PBE0@PBE gives a nanosheet of ordered In0.75Ga0.25Se a calculated band gap of 3.17 eV.
DFT (PBE) predicts that an Al2AgNiRu(110) slab [I4mm] (8.4 Å film) (remark: doubtful: it includes the strain energy of another functional's geometry) has a surface energy of 1.63 J/m².
DFT (PBE) gives the (100) surface of HfO2 [P42/nmc] (8.8 Å film) an electron affinity of 1.73 eV. In the lab, HfO2 (phase not stated) shows an electron affinity of 2.7 eV.
DFT (PBE) gives V_Sb^0 (8-fold site) in ZrCdSb2 [P3m1] (36-atom cell, from the pure elements) a formation energy of 1.10 eV.